Formula & Symmetry & Case & Functional & Net moment [μB per atom] \\
\hline
FePt3 (10-11) surface & P6_3/mmc, hexagonal & 9.7 Å film & r2SCAN & 1.15 \\
MgMoF6 & C2/m, monoclinic & sheet, 2 layers & HSE03 & 0.25 \\
CoSeBr & Pmmn, orthorhombic & sheet, 1 layer & r2SCAN & 0.03 \\
MoRuIrO6 & P3m1, trigonal & - & r2SCAN+rVV10 & 0.21 \\
Ca2Fe2P2CN & Imma, orthorhombic & - & r2SCAN & 0.36 \\
RhCo (110) surface & I4_1/amd, tetragonal & 6.4 Å film & r2SCAN & 1.57 \\
NiSiO3 (001) surface & C2/c, monoclinic & 7.3 Å film & HSE06 & 0.40 \\
NiPt (11-20) surface & P3m1, trigonal & 8.0 Å film & HSE06 & 0.76 \\